First-principles data

## Pd solute at the Σ11 (332)/[1-10] symmetrical tilt grain boundary of bcc Mo, substituting for Mo 3.8 Å from the boundary plane, one solute atom per 0.93 nm²
DFT (r2SCAN) results
remark: this method missed its lab check
segregation energy from a substitutional site in bulk Mo (negative if bound): -0.38 eV

## Hf at the Mo(110)/β-Si3N4(0001) coincidence interface, one solute atom per 1.05 nm², matched at 15:2 surface cells, rotated by 19.5°, Si3N4 strained by 3.6% and 1.5%
DFT (r2SCAN) results
remark: not checked against measurements; an idealized interface, with no sites tried inside the Si3N4
segregation energy from a substitutional site in bulk Mo (negative if bound) (most stable site): -1.29 eV

## Au at the coincidence boundary between Mo (001) and TiN (001), one solute atom per 0.79 nm², matched at 8:9 surface cells, rotated by 45°, TiN strained by -0.7% and -0.7%
DFT (PBEsol) results
remark: not checked against measurements; an idealized interface, with no sites tried inside the TiN
segregation energy from a substitutional site in bulk Mo (negative if bound) (most stable site): -2.59 eV